Simulation summary

| Crystal | Symmetry | Theory | Result |
|---|---|---|---|
| NbO₂ | P2₁/c | r²SCAN | elastic constant (C44) 102 GPa; elastic constant (C55) 110 GPa; elastic constant (C66) 89.6 GPa; elastic constant (C15) 8.1 GPa; elastic constant (C25) -44.8 GPa; elastic constant (C35) -9.7 GPa |
| BiMnIn2S6 | P-1 | r²SCAN | elastic constant (C44) 23.5 GPa; elastic constant (C55) 24.4 GPa; elastic constant (C66) 23.1 GPa; elastic constant (C14) -5.6 GPa; elastic constant (C15) -1.0 GPa; elastic constant (C16) 5.2 GPa |
| Nb3V2W2 | C2/m | r²SCAN | elastic constant (C44) 26.5 GPa; elastic constant (C55) 47.6 GPa; elastic constant (C66) 35.8 GPa; elastic constant (C15) -15.2 GPa; elastic constant (C25) -1.6 GPa; elastic constant (C35) 19.4 GPa |
| La₃Zn₄Si₂ | C2/m | r²SCAN | elastic constant (C44) 49.6 GPa; elastic constant (C55) 27.3 GPa; elastic constant (C66) 55.3 GPa; elastic constant (C15) -13.2 GPa; elastic constant (C25) 8.7 GPa; elastic constant (C35) -10.3 GPa |